Relaxed structures from a DFT study of interstitial O near the interface of HfO2/SiO2 on Si(110)

They can include metastable forms and reference structures, such as a clean host or a free molecule. Learned potentials proposed many of the starting structures, and made any amorphous part.

A periodic cell (H4Hf34O131Si122), relaxed in r2SCAN:
291
Lattice="10.8885 0 0 0 11.549 0 -0.6497 0.8591 35.8661" pbc="T T T"
Si 2.378 5.839 0.168
Si 8.001 6.001 0.23
Si 6.739 3.958 0.326
Si 1.158 7.897 0.308
Si 6.682 7.97 0.259
Si 2.509 9.859 0.252
Si 7.879 10.024 0.367
Si 6.474 0.367 0.535
Si 8.073 2.045 0.528
Si 2.561 2.126 0.479
Si 1.081 3.93 0.537
Si 1.202 0.222 0.567
Si 3.904 5.956 2.079
Si 9.311 5.973 2.243
Si 5.28 7.902 2.183
Si 3.863 9.796 2.219
Si 5.34 4.069 2.263
Si 10.702 7.906 2.274
Si 9.305 9.841 2.286
Si 5.156 0.201 2.409
Si 9.408 2.098 2.425
Si 3.916 2.18 2.377
Si 10.67 4.052 2.443
Si 10.731 0.166 2.451
Si 2.571 5.983 4.113
Si 6.619 0.181 4.248
Si 6.64 4.072 4.222
Si 7.991 5.993 4.193
Si 1.167 7.887 4.202
Si 6.595 7.887 4.16
Si 2.545 9.791 4.195
Si 7.971 9.802 4.224
Si 1.226 0.185 4.298
Si 7.961 2.117 4.266
Si 2.523 2.158 4.267
Si 1.185 4.088 4.303
Si 5.268 4.064 6.133
Si 3.894 5.979 6.095
Si 9.341 5.989 6.131
Si 5.261 7.89 6.098
Si 10.725 7.893 6.149
Si 3.915 9.812 6.126
Si 5.26 0.199 6.155
Si 10.706 0.193 6.16
Si 3.915 2.137 6.157
Si 9.35 2.13 6.181
Si 10.705 4.069 6.219
Si 9.343 9.81 6.151
Si 1.212 0.196 8.031
Si 7.974 5.987 8.041
Si 6.594 7.892 8.03
Si 6.615 0.207 8.075
Si 2.56 2.134 8.078
Si 7.985 2.133 8.109
Si 1.195 4.053 8.141
Si 6.622 4.055 8.061
Si 2.564 5.966 8.071
Si 1.213 7.905 8.063
Si 2.57 9.824 8.069
Si 7.96 9.812 8.072
Si 9.4 6.001 9.908
Si 10.683 11.734 9.872
Si 3.882 2.144 10.029
Si 9.391 2.129 10.018
Si 5.299 4.034 10.01
Si 3.905 5.936 10.037
Si -0.152 7.923 9.971
Si 5.236 7.891 9.956
Si 3.899 9.832 10.037
Si 9.337 9.822 9.984
Si 5.258 11.759 9.995
Si -0.175 4.078 10.072
Si 6.845 4.028 11.815
Si 8.083 6.003 11.809
Si 6.695 7.882 11.782
Si 1.11 11.741 11.755
Si 2.355 2.178 11.856
Si 1.235 7.875 11.875
Si 6.66 11.778 11.876
Si 8.103 2.065 11.991
Si 2.538 5.948 11.995
Si 8.024 9.83 11.953
Si 2.51 9.852 11.976
Si 1.017 4.08 12.129
Si 5.36 4.104 13.537
Si 5.137 0.448 13.626
Si 3.814 2.35 13.608
Si 5.377 8.012 13.68
Si -0.132 11.727 13.712
Si 4.06 6.014 13.813
Si 9.28 6.011 13.817
Si -0.071 7.796 13.79
Si 9.493 9.7 13.848
Si 4.091 9.928 13.751
Si 9.221 1.912 14.122
Si 10.442 4.005 14.159
O 1.241 11.876 14.674
H 5.832 0.717 14.887
H 8.283 6.23 14.904
O 6.366 8.344 14.95
O 3.27 2.791 15.139
O 5.622 3.955 15.207
O 0.86 7.825 15.182
O 3.499 5.484 15.306
O 8.767 9.341 15.295
O 8.234 1.494 15.405
O 3.858 9.701 15.379
O 0.272 4.24 15.655
Si 4.098 4.037 15.856
Si 7.28 9.237 15.931
O 6.85 10.797 16.104
Si 1.263 11.555 16.248
O 0.438 10.171 16.395
Si 7.615 0.591 16.629
Si 0.932 8.638 16.57
Si 3.453 9.923 16.907
O 2.712 11.368 16.93
O 0.52 1.172 17.02
Si -0.106 4.521 17.193
O 2.421 8.697 17.211
O 9.426 5.408 17.341
O 7.191 8.497 17.348
O 4.051 3.924 17.446
O 6.528 1.411 17.533
O 8.798 11.662 17.635
O -0.052 8.026 17.666
O 10.44 3.193 18.044
O 1.089 5.28 17.986
O 4.545 9.939 18.101
Si 0.499 1.952 18.412
O 7.066 5.902 18.629
Si 8.657 5.777 18.693
O 1.958 2.332 19.023
Si 6.523 1.814 19.113
O 8.996 7.349 19.161
Hf 6.868 7.957 19.182
Si 10.497 8.02 19.225
O 7.315 3.185 19.319
Hf 3.672 3.722 19.366
Hf 9.148 11.158 19.493
O -0.09 1.035 19.649
Si 1.28 5.569 19.592
O 4.789 7.926 19.668
Si 4.247 9.505 19.658
O 5.019 2.064 19.765
O 2.864 5.6 19.84
O 7.741 9.643 19.872
O 7.29 0.638 19.979
O 0.611 7.007 19.98
O 10.407 9.464 19.951
O 9.016 5.002 20.071
O 2.755 9.832 20.132
O 0.608 4.387 20.463
O 5.042 4.801 20.502
Hf 7.016 4.567 20.708
O 5.26 10.147 20.739
O 6.722 6.733 21.002
Hf 1.636 1.487 21.091
O 3.026 2.976 21.162
Hf 4.504 6.656 21.414
O 9.069 11.301 21.534
Hf 6.944 10.783 21.602
O 3.206 12.049 21.796
Hf 10.123 4.688 21.9
Hf 4.609 2.117 22.021
O 6.412 3.069 22.032
O 3.114 7.992 22.011
O 0.754 11.214 21.992
O 9.569 7.452 22.065
Hf 2.526 10.021 22.148
Hf 10.025 9.44 22.209
O 8.095 5.031 22.523
O 9.508 2.889 22.641
O 7.823 9.222 22.584
O 5.687 12.004 22.645
O 3.398 5.599 22.794
Hf 7.752 7.146 22.787
O 1.062 2.164 22.858
O 0.972 8.8 22.939
O 0.542 5.57 22.976
O 5.626 7.447 23.084
Hf 10.18 0.881 23.25
Hf 1.803 6.999 23.441
O 3.758 2.916 23.746
Hf 7.637 2.936 23.688
O 3.835 10.053 23.765
O 8.277 1.023 23.864
O 9.823 10.471 23.887
O 5.936 4.777 24.414
Hf 3.985 4.875 24.551
Hf 4.903 8.505 24.621
Hf 5.072 11.677 24.612
O 6.06 1.94 24.73
O 8.345 6.799 24.737
O 6.351 10.112 24.653
Hf 1.965 2.285 24.777
O 3.355 7.157 24.818
O 0.263 1.11 25.017
O 3.232 0.758 25.314
O 2.077 4.257 25.328
O 0.725 6.761 25.344
Hf 8.367 10.408 25.428
O 7.957 3.608 25.553
Hf 7.141 5.488 25.965
O 5.86 7.129 26.004
O 9.88 9.166 26.038
Hf 9.846 7.281 26.098
O 9.005 11.889 26.421
O 4.558 9.302 26.631
Hf 6.42 2.412 26.666
O 3.852 5.463 26.677
O 5.475 11.88 26.689
O 1.637 2 26.912
Hf 1.722 5.682 26.872
Hf -0.018 11.998 27.047
O 7.455 9.686 27.087
O 4.364 2.568 27.222
O 6.163 4.354 27.319
O 8.59 6.119 27.312
Hf 3.309 0.782 27.445
O 1.762 10.794 27.426
Hf 4.476 7.375 27.48
O 0.127 4.582 27.579
O 2.476 7.586 27.621
O -0.022 7.261 27.94
Hf 5.84 10.187 27.94
O 7.888 2.15 27.994
Hf 1.092 9.004 28.271
Hf 4.396 4.198 28.425
O -0.357 1.635 28.527
O 2.451 4.535 28.515
O 10.333 10.369 28.49
Hf 1.026 3.001 28.715
O 6.625 2.043 28.805
Hf 9.74 5.617 28.963
O 4.887 6.075 29.046
O 5.412 8.508 28.975
O 4.391 11.462 29.036
O 2.617 1.768 29.299
O 7.911 11.417 29.464
O 8.214 4.641 29.798
Si 9.341 10.638 29.75
Si 7.273 1.218 30.104
O 1.662 8.94 30.099
O 0.151 4.296 30.151
O 4.633 3.283 30.331
O 8.802 9.235 30.263
O 9.725 6.854 30.515
Hf 4.067 1.128 30.627
O 8.354 2.198 30.744
Hf 5.324 7.193 30.67
O 10.201 11.438 30.854
O 6.009 0.916 31.028
Si 8.142 3.768 31.143
O 7.182 7.395 31.18
Si 8.707 7.911 31.168
O 3.945 8.388 31.359
Si 2.35 8.44 31.495
O 0.346 2.255 31.646
Si 0.019 3.851 31.724
Si 5.136 4.027 31.731
O 4.754 5.57 31.73
O 6.737 3.892 31.922
O 1.778 6.974 31.882
Si -0.335 0.837 32.099
O 3.211 11.722 32.106
O 9.372 4.112 32.164
O 1.093 4.599 32.673
O 9.072 8.376 32.678
O 1.96 9.429 32.703
O 4.375 3.057 32.816
O 9.203 1.076 32.947
O 0.752 11.673 33.038
Si 2.198 10.971 33.121
Si 1.269 6.148 33.166
O -0.204 6.591 33.638
Si 9.58 7.687 34.029
Si 4.321 3.029 34.449
Si 8.944 1.139 34.527
O 2.25 6.382 34.459
O 2.675 10.955 34.682
O 8.377 6.93 34.806
O 8.124 2.48 34.94
O 2.78 3.045 34.932
O 5.088 4.385 34.933
H 5.125 8.823 34.936
O 8.185 11.314 34.949
O 5.01 1.666 35.007
O -0.631 8.821 34.968
O -0.499 1.269 35.201
H -0.517 4.613 35.266

A periodic cell (H4Hf34O131Si122, charge -1, net moment 1 μB), relaxed in r2SCAN:
291
Lattice="10.8885 0 0 0 11.549 0 -0.6497 0.8591 35.8661" pbc="T T T"
Si 2.355 5.758 0.108
Si 7.973 5.949 0.155
Si 1.134 7.834 0.247
Si 6.635 7.911 0.233
Si 2.499 9.794 0.225
Si 6.707 3.893 0.254
Si 7.831 9.963 0.342
Si 1.163 0.146 0.537
Si 6.424 0.32 0.478
Si 8.05 1.973 0.451
Si 2.517 2.056 0.465
Si 1.041 3.866 0.517
Si 3.874 5.898 2.043
Si 5.331 4.015 2.224
Si 9.28 5.926 2.194
Si 5.25 7.845 2.165
Si 10.686 7.852 2.232
Si 3.83 9.747 2.212
Si 9.272 9.789 2.263
Si 5.133 0.15 2.379
Si 10.705 0.11 2.431
Si 9.373 2.046 2.375
Si 3.891 2.134 2.354
Si 10.642 3.999 2.425
Si 2.556 5.937 4.085
Si 6.572 7.847 4.14
Si 6.596 0.142 4.222
Si 2.508 2.116 4.248
Si 7.947 2.072 4.233
Si 6.622 4.031 4.192
Si 7.977 5.95 4.161
Si 1.144 7.844 4.175
Si 2.525 9.748 4.188
Si 7.953 9.757 4.207
Si 1.202 0.147 4.28
Si 1.161 4.048 4.285
Si 5.249 0.165 6.14
Si 10.695 0.16 6.149
Si 3.899 2.109 6.143
Si 5.261 4.03 6.113
Si 3.877 5.947 6.074
Si 9.325 5.96 6.107
Si 5.249 7.854 6.085
Si 10.714 7.86 6.133
Si 3.896 9.784 6.122
Si 9.328 9.779 6.136
Si 9.333 2.099 6.16
Si 10.693 4.035 6.206
Si 6.615 4.035 8.046
Si 7.973 5.964 8.03
Si 6.584 7.873 8.019
Si 1.199 11.728 8.026
Si 2.553 2.112 8.07
Si 7.983 2.107 8.1
Si 1.181 4.036 8.133
Si 2.558 5.945 8.057
Si 1.202 7.887 8.055
Si 2.564 9.802 8.077
Si 7.957 9.786 8.065
Si 6.607 11.733 8.064
Si 9.397 6 9.908
Si 10.683 11.712 9.876
Si 3.88 2.132 10.021
Si 9.384 2.119 10.022
Si 5.301 4.022 10.001
Si 3.899 5.93 10.023
Si -0.142 7.913 9.982
Si 5.237 7.879 9.953
Si 9.328 9.809 9.987
Si 5.261 11.741 9.992
Si -0.175 4.063 10.075
Si 3.892 9.823 10.055
Si 2.346 2.163 11.836
Si 6.855 4.037 11.8
Si 8.094 6.013 11.818
Si 6.69 7.894 11.784
Si 1.105 11.726 11.765
Si 1.234 7.884 11.905
Si 6.666 11.777 11.876
Si 8.112 2.06 12.006
Si 2.538 5.942 11.985
Si 2.537 9.845 12.026
Si 8.048 9.822 11.977
Si 1.012 4.079 12.137
Si 5.359 4.107 13.51
Si 5.162 0.473 13.635
Si 3.802 2.363 13.586
Si 5.404 8.022 13.709
Si -0.113 11.738 13.738
Si 4.055 6.037 13.8
Si 9.287 6.024 13.83
Si 4.121 9.958 13.842
Si -0.034 7.793 13.857
Si 9.518 9.703 13.896
Si 9.22 1.917 14.154
Si 10.445 4.01 14.175
O 1.268 0.36 14.667
H 5.853 0.843 14.874
H 8.272 6.218 14.901
O 6.431 8.345 14.934
O 3.268 2.807 15.102
O 5.615 3.974 15.165
O 0.909 7.816 15.227
O 3.489 5.486 15.264
O 8.791 9.338 15.323
O 8.244 1.512 15.422
O 3.994 9.748 15.469
O 0.274 4.272 15.643
Si 4.094 4.048 15.847
Si 7.292 9.262 15.967
O 6.867 10.833 16.032
O 0.505 10.169 16.342
Si 1.294 11.576 16.253
Si 1.005 8.653 16.623
Si 7.636 0.59 16.667
O 2.75 11.417 16.915
O 0.513 1.176 16.998
Si 3.529 9.993 17.002
Si -0.14 4.545 17.194
O 2.502 8.747 17.232
O 9.392 5.432 17.29
O 4.06 3.949 17.413
O 7.17 8.56 17.376
O 6.561 1.407 17.569
O 8.817 11.616 17.624
O 0.031 8.072 17.726
O 10.415 3.188 17.985
O 1.034 5.317 17.977
O 4.601 10.086 18.197
Si 0.498 1.971 18.399
O 7.085 5.964 18.63
Si 8.674 5.819 18.681
O 1.963 2.364 18.968
O 9.035 7.391 19.134
Si 6.557 1.857 19.157
O 7.321 3.248 19.297
Hf 6.91 8.014 19.266
Si 10.53 8.053 19.293
Hf 3.711 3.822 19.375
Hf 9.123 11.142 19.534
O -0.087 1.062 19.63
Si 1.249 5.559 19.601
O 5.035 2.12 19.748
O 2.836 5.625 19.769
O 4.875 8.097 19.772
Si 4.374 9.689 19.805
O 7.773 9.673 19.945
O 7.334 0.708 20.045
O 9.068 5.014 20.021
O 0.612 7 20.021
O 10.459 9.511 19.977
O 2.852 9.953 20.209
O 0.601 4.346 20.437
O 5.064 4.916 20.47
Hf 7.05 4.649 20.703
O 5.369 10.344 20.892
O 6.779 6.818 21.013
Hf 1.631 1.564 21.06
O 3 3.082 21.113
Hf 4.575 6.768 21.518
O 9.149 11.338 21.54
O 3.197 0.609 21.788
Hf 10.127 4.581 21.927
Hf 7.045 10.999 21.9
Hf 4.592 2.212 21.966
O 6.411 3.172 22.008
O 9.599 7.625 22.044
O 0.775 11.316 22.037
O 3.164 8.066 22.071
Hf 2.544 10.101 22.229
Hf 10.083 9.55 22.329
O 8.181 5.156 22.405
O 9.341 2.843 22.67
O 5.666 0.708 22.761
O 0.988 2.332 22.77
O 3.467 5.623 22.794
Hf 7.845 7.217 22.819
O 7.9 9.364 22.762
O 0.519 5.593 22.925
O 1.019 8.851 22.994
O 5.696 7.5 23.117
Hf 10.181 0.964 23.21
Hf 1.802 7 23.485
O 8.117 0.794 23.621
Hf 7.457 2.82 23.768
O 3.873 2.897 23.759
O 3.785 10.139 23.821
O 9.938 10.64 23.994
O 6.044 4.598 24.348
Hf 4.086 4.878 24.558
Hf 4.882 8.61 24.641
O 6.244 10.294 24.575
O 8.442 6.644 24.658
Hf 4.951 11.96 24.728
Hf 1.874 2.401 24.756
O 3.396 7.147 24.828
O 0.128 1.341 24.984
O 3.01 0.85 25.185
O 6.396 1.796 25.223
O 2.139 4.373 25.244
O 8.307 3.699 25.334
O 0.764 6.856 25.318
Hf 8.165 10.693 25.327
O 9.279 9.112 25.782
Hf 7.216 5.428 25.867
O 5.959 7.063 25.899
Hf 9.831 7.341 26.108
O 8.876 0.747 26.452
O 4.026 5.39 26.623
O 4.604 9.121 26.616
O 4.896 11.58 26.671
O 1.501 2.098 26.86
Hf 1.845 5.748 26.864
Hf 7.664 2.439 27.013
O 4.148 2.552 27.085
O 7.309 10.243 27.079
Hf -0.041 12.093 27.062
O 6.407 4.153 27.235
O 8.571 6.185 27.286
O 1.707 10.849 27.284
Hf 3.205 0.853 27.443
Hf 4.627 7.256 27.455
O 0.254 4.823 27.623
O 2.609 7.531 27.692
O -0.001 7.653 27.785
O 8.958 3.4 28.038
Hf 5.655 10.242 27.988
Hf 4.594 4.012 28.269
Hf 1.238 9.065 28.261
O 2.603 4.507 28.443
O 10.367 10.418 28.376
O 6.646 1.582 28.549
O -0.164 1.525 28.673
Hf 1.077 3.102 28.664
Hf 9.407 5.189 28.867
O 5.476 8.447 28.948
O 5.076 5.946 28.983
O 4.183 11.378 29.087
O 2.604 1.847 29.329
O 8.046 11.304 29.645
Si 9.477 10.558 29.734
Si 7.22 1.109 29.989
O 7.844 4.689 30.101
O 1.703 8.961 30.149
O 9.107 9.072 30.145
O 0.041 4.106 30.168
O 4.766 3.206 30.292
O 9.658 6.58 30.372
Hf 4.046 1.107 30.611
Hf 5.424 7.088 30.591
O 8.222 2.154 30.696
O -0.494 11.285 30.864
O 5.971 0.773 30.957
Si 8.815 7.763 31.021
O 7.231 7.49 31.152
Si 8.007 3.649 31.294
O 3.979 8.204 31.316
Si 2.402 8.37 31.484
Si -0.044 3.711 31.739
Si 5.153 3.936 31.721
O 4.86 5.492 31.724
O 0.368 2.141 31.813
O 1.725 6.944 31.9
Si -0.274 12.236 32.122
O 6.673 3.646 32.22
O 9.321 3.936 32.246
O 3.206 11.73 32.156
O 1.041 4.525 32.649
O 9.233 8.223 32.551
O 4.23 3.024 32.769
O 2.121 9.34 32.757
O 9.201 0.885 32.907
Si 1.252 6.056 33.136
Si 2.249 10.899 33.134
O 0.757 11.516 33.143
O -0.179 6.475 33.766
Si 9.592 7.609 33.959
Si 4.245 2.971 34.381
O 2.264 6.262 34.443
Si 8.911 1.03 34.462
O 8.329 6.922 34.736
O 2.729 10.9 34.722
O 8.085 2.374 34.879
O 2.722 2.974 34.93
O 5.011 4.316 34.92
H 5.061 8.772 34.927
O 10.219 8.758 34.938
O 8.144 11.223 34.938
O 4.954 1.619 34.969
O -0.566 1.197 35.211
H -0.585 4.502 35.282

A periodic cell (H4Hf34O131Si122), relaxed in r2SCAN:
291
Lattice="10.8885 0 0 0 11.549 0 -0.6497 0.8591 35.8661" pbc="T T T"
Si 2.358 5.827 0.104
Si 7.986 5.984 0.223
Si 6.666 7.96 0.241
Si 2.505 9.846 0.21
Si 6.719 3.942 0.299
Si 1.135 7.892 0.276
Si 7.865 10.016 0.341
Si 2.559 2.115 0.419
Si 1.188 0.213 0.522
Si 6.452 0.363 0.505
Si 8.065 2.03 0.496
Si 1.065 3.919 0.496
Si 3.884 5.95 2.042
Si 5.328 4.058 2.242
Si 9.302 5.965 2.237
Si 5.269 7.891 2.165
Si 3.842 9.792 2.201
Si 3.896 2.175 2.343
Si 10.702 7.893 2.262
Si 9.301 9.837 2.264
Si 5.144 0.191 2.389
Si 10.743 0.154 2.432
Si 9.405 2.087 2.398
Si 10.676 4.037 2.42
Si 2.575 5.974 4.092
Si 6.588 7.887 4.144
Si 6.61 0.18 4.23
Si 2.527 2.147 4.248
Si 7.965 2.107 4.246
Si 6.633 4.066 4.204
Si 7.99 5.982 4.188
Si 1.163 7.881 4.195
Si 2.546 9.781 4.189
Si 7.972 9.797 4.206
Si 1.222 0.182 4.291
Si 1.184 4.083 4.288
Si 5.267 0.192 6.15
Si 3.915 2.137 6.148
Si 5.277 4.056 6.128
Si 3.896 5.976 6.08
Si 9.341 5.988 6.127
Si 5.268 7.882 6.092
Si 10.728 7.888 6.146
Si 3.914 9.814 6.127
Si 9.341 9.809 6.142
Si 10.71 0.186 6.157
Si 9.349 2.128 6.172
Si 10.711 4.061 6.21
Si 1.211 0.2 8.036
Si 7.989 5.981 8.048
Si 6.6 7.893 8.028
Si 6.622 0.205 8.075
Si 2.567 2.131 8.075
Si 7.999 2.126 8.112
Si 1.196 4.058 8.14
Si 6.63 4.056 8.061
Si 2.574 5.965 8.063
Si 1.217 7.909 8.065
Si 2.579 9.822 8.082
Si 7.972 9.805 8.072
Si 9.41 6.014 9.925
Si 10.696 11.722 9.887
Si 3.893 2.144 10.029
Si 9.397 2.133 10.035
Si 5.314 4.033 10.015
Si 3.912 5.942 10.032
Si -0.127 7.925 9.991
Si 5.252 7.89 9.962
Si 9.34 9.822 9.996
Si 5.275 11.753 10.001
Si -0.159 4.074 10.086
Si 3.907 9.836 10.06
Si 2.359 2.165 11.842
Si 6.864 4.044 11.819
Si 8.107 6.016 11.834
Si 6.7 7.899 11.796
Si 1.118 11.729 11.776
Si 1.25 7.892 11.91
Si 6.677 11.785 11.887
Si 8.125 2.064 12.018
Si 2.549 5.944 11.993
Si 2.557 9.85 12.032
Si 8.058 9.826 11.987
Si 1.025 4.083 12.149
Si 5.369 4.106 13.533
Si 5.177 0.477 13.649
Si 3.81 2.365 13.596
Si 5.411 8.012 13.721
Si 4.054 6.036 13.815
Si 9.302 6.016 13.843
Si -0.097 11.722 13.75
Si -0.019 7.783 13.857
Si 9.526 9.69 13.907
Si 4.137 9.961 13.85
Si 9.236 1.904 14.161
Si 10.459 3.997 14.188
O 1.28 11.877 14.686
H 5.857 0.867 14.89
H 8.295 6.213 14.921
O 6.432 8.311 14.956
O 3.269 2.803 15.113
O 5.614 3.976 15.19
O 0.929 7.8 15.223
O 3.485 5.482 15.278
O 8.8 9.307 15.331
O 8.263 1.492 15.431
O 3.999 9.747 15.475
O 0.28 4.244 15.664
Si 4.089 4.044 15.862
Si 7.3 9.239 15.972
O 6.873 10.81 16.011
Si 1.297 11.546 16.273
O 0.508 10.138 16.368
Si 1.021 8.623 16.625
Si 7.643 0.559 16.658
O 2.748 11.391 16.946
O 0.507 1.147 17.009
Si 3.536 9.97 17.01
Si -0.143 4.505 17.211
O 2.518 8.715 17.231
O 9.39 5.394 17.305
O 4.04 3.937 17.43
O 7.176 8.56 17.396
O 6.563 1.37 17.56
O 8.809 11.571 17.628
O 0.053 8.017 17.723
O 10.395 3.151 18.004
O 1.034 5.262 18.009
O 4.613 10.05 18.203
Si 0.477 1.933 18.412
O 7.07 5.932 18.631
Si 8.66 5.792 18.683
O 1.938 2.339 18.988
Si 6.558 1.812 19.145
O 9.027 7.363 19.116
O 7.322 3.203 19.292
Hf 6.902 7.979 19.269
Si 10.528 8.009 19.279
Hf 3.678 3.774 19.383
Hf 9.11 11.087 19.536
O -0.102 1.013 19.638
Si 1.236 5.519 19.629
O 5.029 2.074 19.729
O 2.821 5.583 19.816
O 4.87 8.043 19.771
Si 4.373 9.639 19.802
O 7.324 0.662 20.047
O 9.036 5.01 20.046
O 0.586 6.955 20.038
O 10.452 9.457 19.979
O 7.772 9.615 19.994
O 2.843 9.86 20.193
O 0.576 4.319 20.477
O 5.049 4.866 20.46
Hf 7.024 4.598 20.69
O 5.367 10.293 20.887
O 6.757 6.763 21.026
Hf 1.613 1.506 21.066
O 2.996 3.02 21.142
Hf 4.558 6.711 21.505
O 9.145 11.261 21.538
O 3.181 0.52 21.708
Hf 4.602 2.091 21.912
Hf 10.1 4.66 21.936
Hf 7.039 10.959 21.919
O 6.4 3.095 21.986
O 9.531 7.525 22.041
O 0.75 11.241 22.032
O 3.121 7.978 22.066
Hf 2.504 10.038 22.2
Hf 10.058 9.466 22.319
O 8.096 5.066 22.463
O 9.429 2.886 22.682
O 5.611 0.603 22.767
O 1.021 2.195 22.821
O 3.504 5.548 22.82
Hf 7.773 7.167 22.845
O 7.884 9.312 22.844
O 0.537 5.582 22.961
O 0.98 8.777 22.994
O 5.654 7.493 23.117
Hf 10.148 0.902 23.203
O 8.079 0.856 23.48
Hf 1.836 6.965 23.504
Hf 7.542 2.918 23.701
O 3.963 2.726 23.78
O 3.719 10.076 23.789
O 9.882 10.585 23.967
O 6.089 4.58 24.359
Hf 4.111 4.696 24.514
Hf 4.825 8.623 24.63
O 6.185 10.301 24.574
O 8.426 6.624 24.687
Hf 1.82 2.278 24.776
Hf 4.968 12.059 24.761
O 3.379 7.116 24.879
O 0.04 1.274 25.015
O 2.977 0.746 25.192
O 6.491 1.84 25.216
O 2.142 4.271 25.177
Hf 8.142 10.469 25.302
O 8.363 3.722 25.373
O 0.767 6.817 25.366
O 9.433 9.046 25.83
Hf 7.182 5.431 25.94
O 5.964 7.075 25.949
Hf 9.833 7.235 26.097
O 8.732 12.062 26.37
O 4.079 5.296 26.561
O 4.489 9.099 26.612
O 4.929 11.578 26.679
Hf 1.908 5.638 26.768
O 1.44 2.041 26.855
Hf 7.763 2.355 26.866
O 4.11 2.495 26.95
O 7.267 9.958 27.035
Hf -0.223 12.181 27.139
O 6.5 4.076 27.258
O 8.589 6.106 27.316
O 1.596 10.837 27.304
Hf 3.143 0.783 27.434
Hf 4.547 7.209 27.417
O 9.701 2.538 27.563
O 0.225 4.889 27.579
O 2.495 7.446 27.654
Hf 5.617 10.157 27.943
O -0.212 7.548 27.987
Hf 4.604 3.904 28.185
Hf 1.116 9.045 28.225
O 2.571 4.388 28.326
O 10.274 10.361 28.439
O 6.664 1.782 28.482
Hf 0.953 3.097 28.575
O 5.002 5.882 28.945
O 5.389 8.384 28.918
O 0.109 1.308 28.986
Hf 9.771 5.74 28.97
O 4.181 11.341 29.067
O 2.632 1.846 29.24
O 8.037 11.447 29.466
O 8.239 4.702 29.737
Si 9.367 10.583 29.771
Si 7.21 1.221 29.897
O 0.14 4.289 30.123
O 1.675 8.991 30.069
O 4.702 3.217 30.236
O 8.751 9.19 30.248
Hf 4.033 1.111 30.553
O 8.252 2.239 30.593
O 9.738 6.848 30.62
Hf 5.314 7.068 30.559
O 5.984 0.857 30.871
O 10.248 11.254 30.961
Si 8.115 3.788 31.051
O 7.146 7.325 31.172
Si 8.652 7.891 31.175
O 3.95 8.287 31.282
Si 2.37 8.441 31.434
Si 5.124 3.999 31.622
O 0.332 2.227 31.71
Si -0.01 3.815 31.682
O 4.65 5.511 31.676
O 1.726 7.003 31.846
O 6.726 3.955 31.86
Si -0.316 0.783 32.097
O 9.338 4.07 32.109
O 3.205 11.782 32.127
O 1.034 4.605 32.651
O 8.973 8.382 32.704
O 2.032 9.431 32.672
O 4.4 3.033 32.762
O 9.19 1.055 32.911
Si 1.233 6.153 33.104
Si 2.216 10.975 33.097
O 0.753 11.657 33.111
O -0.212 6.62 33.657
Si 9.544 7.692 34.014
Si 4.323 3.018 34.374
O 2.229 6.368 34.416
Si 8.91 1.133 34.472
O 2.703 10.926 34.68
O 8.378 6.902 34.831
O 8.084 2.471 34.904
O 2.784 3.04 34.891
O 5.077 4.366 34.918
H 5.102 8.804 34.928
O 8.147 11.312 34.923
O 4.995 1.661 34.989
O 10.201 8.827 34.983
O -0.568 1.27 35.222
H -0.556 4.588 35.249
